First-principles data

| crystal | symmetry | method | result |
|---|---|---|---|
| Mo2Rh9Cu | P4/mmm | r2SCAN meta-GGA | mean Bader basin volume (Mo) 12.3 Å³; mean Bader basin volume (Rh) 14.5 Å³; mean Bader basin volume (Cu) 10.9 Å³ |
| Cs2Co3FeF12 | R-3m | r2SCAN+U | mean Bader basin volume (Cs) 37.9 Å³; mean Bader basin volume (Co) 8.2 Å³; mean Bader basin volume (Fe) 7.1 Å³; mean Bader basin volume (F) 14.4 Å³ |
| MnInSn2S5 | P21 | r2SCAN+rVV10 | mean Bader basin volume (Mn) 11.6 Å³; mean Bader basin volume (In) 15.1 Å³; mean Bader basin volume (Sn) 23.5 Å³; mean Bader basin volume (S) 28.4 Å³ |
| Sc3IrGa5 | P-62m | r2SCAN meta-GGA | mean Bader basin volume (Sc) 11.6 Å³; mean Bader basin volume (Ir) 24.6 Å³; mean Bader basin volume (Ga) 19.4 Å³ |
| SrYPt4Si4 | P4mm | r2SCAN meta-GGA | mean Bader basin volume (Sr) 16.5 Å³; mean Bader basin volume (Y) 14.9 Å³; mean Bader basin volume (Pt) 24.1 Å³; mean Bader basin volume (Si) 12.4 Å³ |
| Ba3Cu3Sc4O12 | I4/mcm | r2SCAN+U | mean Bader basin volume (Ba) 23.1 Å³; mean Bader basin volume (Cu) 10.6 Å³; mean Bader basin volume (Sc) 8.2 Å³; mean Bader basin volume (O) 13.6 Å³ |
| Ti4C | R-3m | r2SCAN meta-GGA | mean Bader basin volume (Ti) 15.7 Å³; mean Bader basin volume (C) 12.8 Å³ |
| Na3Ca2YbBiSb2 | Amm2 | r2SCAN+rVV10 | mean Bader basin volume (Na) 9.7 Å³; mean Bader basin volume (Ca) 17.1 Å³; mean Bader basin volume (Yb) 21.7 Å³; mean Bader basin volume (Bi) 60.9 Å³; mean Bader basin volume (Sb) 56.0 Å³ |
| CrCo6Ga5 | Cmmm | r2SCAN meta-GGA | mean Bader basin volume (Cr) 10.0 Å³; mean Bader basin volume (Co) 12.0 Å³; mean Bader basin volume (Ga) 11.5 Å³ |
| LaEuPd4Si4 | P4/mmm | r2SCAN meta-GGA | mean Bader basin volume (La) 20.5 Å³; mean Bader basin volume (Eu) 18.2 Å³; mean Bader basin volume (Pd) 19.2 Å³; mean Bader basin volume (Si) 16.3 Å³ |
| Sc6SbP3S2 | C2/m | r2SCAN meta-GGA | mean Bader basin volume (Sc) 10.9 Å³; mean Bader basin volume (Sb) 33.3 Å³; mean Bader basin volume (P) 27.6 Å³; mean Bader basin volume (S) 26.6 Å³ |
| KLa2CuS4 | Cmcm | r2SCAN+rVV10 | mean Bader basin volume (K) 21.5 Å³; mean Bader basin volume (La) 20.9 Å³; mean Bader basin volume (Cu) 14.4 Å³; mean Bader basin volume (S) 31.6 Å³ |
| Hf2Ni3Zn2 | R-3m | r2SCAN meta-GGA | mean Bader basin volume (Hf) 13.8 Å³; mean Bader basin volume (Ni) 15.2 Å³; mean Bader basin volume (Zn) 15.3 Å³ |
| MnNi12Ga3 | P4/mmm | r2SCAN meta-GGA | mean Bader basin volume (Mn) 10.0 Å³; mean Bader basin volume (Ni) 11.2 Å³; mean Bader basin volume (Ga) 10.9 Å³ |
| C16H22Fe3N2O20P4 | P-1 | r2SCAN+rVV10 | mean Bader basin volume (N) 13.9 Å³; mean Bader basin volume (H) 4.1 Å³; mean Bader basin volume (Fe) 10.4 Å³; mean Bader basin volume (C) 9.2 Å³; mean Bader basin volume (P) 3.5 Å³; mean Bader basin volume (O) 16.4 Å³ |
| YScHf | Cmcm | r2SCAN meta-GGA | mean Bader basin volume (Y) 30.8 Å³; mean Bader basin volume (Sc) 15.6 Å³; mean Bader basin volume (Hf) 32.9 Å³ |
| K2RuONBr5 | Pnma | r2SCAN+rVV10 | mean Bader basin volume (K) 22.4 Å³; mean Bader basin volume (Ru) 13.6 Å³; mean Bader basin volume (O) 14.6 Å³; mean Bader basin volume (N) 10.9 Å³; mean Bader basin volume (Br) 36.1 Å³ |
| MgPd2In | Fm-3m | r2SCAN meta-GGA | mean Bader basin volume (Mg) 5.6 Å³; mean Bader basin volume (Pd) 21.7 Å³; mean Bader basin volume (In) 17.3 Å³ |
| C32H22CuF2N6S4 | C2/m | r2SCAN+rVV10 | mean Bader basin volume (Cu) 13.6 Å³; mean Bader basin volume (C) 10.4 Å³; mean Bader basin volume (N) 19.0 Å³; mean Bader basin volume (H) 6.3 Å³; mean Bader basin volume (S) 29.6 Å³; mean Bader basin volume (F) 16.7 Å³ |
| Rb4RuO5 | C2 | r2SCAN meta-GGA | mean Bader basin volume (Rb) 26.7 Å³; mean Bader basin volume (Ru) 11.2 Å³; mean Bader basin volume (O) 17.1 Å³ |
| GdZnIn | P63/mmc | r2SCAN meta-GGA | mean Bader basin volume (Gd) 19.8 Å³; mean Bader basin volume (Zn) 20.9 Å³; mean Bader basin volume (In) 28.1 Å³ |
| La2Ga4Al3 | Cmce | r2SCAN meta-GGA | mean Bader basin volume (La) 22.9 Å³; mean Bader basin volume (Ga) 24.2 Å³; mean Bader basin volume (Al) 14.8 Å³ |
| Pd4Zn3Si | I4/mmm | r2SCAN meta-GGA | mean Bader basin volume (Pd) 16.4 Å³; mean Bader basin volume (Zn) 11.1 Å³; mean Bader basin volume (Si) 11.9 Å³ |
| ordered Hf0.5Zr0.5In | P4/mmm | r2SCAN meta-GGA | mean Bader basin volume (Hf) 18.9 Å³; mean Bader basin volume (Zr) 18.0 Å³; mean Bader basin volume (In) 24.8 Å³ |